First-principles data

* amorphous InGaZnO4 (cooled at 3 K/ps), Zn atom (bonded to 4 O; to 5 O without the defect; 2.53 Å from the defect) at an O vacancy (charge +2; the missing O was bonded to 1 In, 1 Ga and 2 Zn; nearest metals Ga at 1.9 Å, In at 2.1 Å, Zn at 2.5 Å, Zn at 2.5 Å and In at 3.7 Å): r²SCAN (remark: such values missed their lab check; a learned potential made the glass) electric quadrupole interaction constant C_Q(⁶⁷Zn) 16.2 MHz, electric field gradient asymmetry parameter 0.14